## HgPtMgSi (space group P63mc)
PBE results
remark: doubtful
density of states within about 0.4 eV of the Fermi level: 0.385 states/eV per atom

## Au6ScMg (space group P-6m2), 1/1 superlattice
PBE results
density of states within about 0.4 eV of the Fermi level: 0.413 states/eV per atom

## SnAuY (space group P63mc)
r2SCAN results
remark: doubtful
density of states within about 0.4 eV of the Fermi level: 0.135 states/eV per atom

## CoMnLa2Ge2 (space group P-4m2)
PBE results
remark: doubtful: the average over energy may be far from the value at the Fermi level itself, and can even change the other way
density of states within about 0.4 eV of the Fermi level: 0.858 states/eV per atom
spin polarisation near the Fermi level: -24.46 %

## MoB4 (space group Immm)
PBE results
density of states within about 0.4 eV of the Fermi level: 0.103 states/eV per atom

## TiTaZr2Si4 (space group Pm), 2/2 superlattice
AM05 results
density of states within about 0.4 eV of the Fermi level: 0.413 states/eV per atom

## Re4S2Se5Te (space group P3m1)
MS2 results
density of states within about 0.4 eV of the Fermi level: 0.694 states/eV per atom

## NbTaAsP (space group Imm2)
PW91 results
density of states within about 0.4 eV of the Fermi level: 0.242 states/eV per atom

## PdCd2Zn (space group Pmm2)
PBE results
density of states within about 0.4 eV of the Fermi level: 0.330 states/eV per atom

## Al2WMoN4 (space group P3m1), 1/1 superlattice
LDA results
density of states within about 0.4 eV of the Fermi level: 0.571 states/eV per atom

## NbTaCN (space group P3m1)
PBEsol results
density of states within about 0.4 eV of the Fermi level: 0.484 states/eV per atom

## PbSnPd4Ge2 (space group Pm), 1/1 superlattice
LDA results
density of states within about 0.4 eV of the Fermi level: 0.280 states/eV per atom

## VTa2TiC2 (space group Pm)
r2SCAN results
density of states within about 0.4 eV of the Fermi level: 0.417 states/eV per atom

## Cu4Ag2PtNi (space group P4/mmm), 1/1 superlattice
LDA results
density of states within about 0.4 eV of the Fermi level: 0.400 states/eV per atom

## TaTiN (space group Cmmm)
PBE results
density of states within about 0.4 eV of the Fermi level: 0.562 states/eV per atom

## ordered Cd0.5Hg0.5As2 (space group F222), 1/1 superlattice
BLYP results
density of states within about 0.4 eV of the Fermi level: 0.137 states/eV per atom

## W6MoTa (space group R-3m), 2/2 superlattice
revPBE results
density of states within about 0.4 eV of the Fermi level: 0.429 states/eV per atom

## ZrHf3Si2N2 (space group Pm)
LDA results
density of states within about 0.4 eV of the Fermi level: 0.384 states/eV per atom

## TiTaB4 (space group P6/mmm), 1/1 superlattice
LAK results
density of states within about 0.4 eV of the Fermi level: 0.230 states/eV per atom

## ordered FeSe0.5Te0.5 (space group P-6m2)
PBEsol results
density of states within about 0.4 eV of the Fermi level: 1.079 states/eV per atom
spin polarisation near the Fermi level: -43.69 %
largest spin moment on one atom: 2.201 μB

## AuAgIn2 (space group Pmma)
LAK results
density of states within about 0.4 eV of the Fermi level: 0.356 states/eV per atom

## ordered Hf0.5Ti0.5C (space group P4/mmm)
PBE results
density of states within about 0.4 eV of the Fermi level: 0.159 states/eV per atom

## Ti2ZrHfSi2Ge2 (space group Pm), 1/1 superlattice
LDA results
density of states within about 0.4 eV of the Fermi level: 0.364 states/eV per atom

## PbAg (space group P4/mmm), 1/1 superlattice
LDA results
density of states within about 0.4 eV of the Fermi level: 0.340 states/eV per atom
Drude plasma energy (mean over directions): 7.884 eV
Drude plasma energy (in the basal plane): 7.840 eV
Drude plasma energy (along c): 7.970 eV
resistivity times mean free path, ρλ (mean over directions): 10.53 10⁻¹⁶ Ω m²
resistivity times mean free path, ρλ (in the basal plane): 10.69 10⁻¹⁶ Ω m²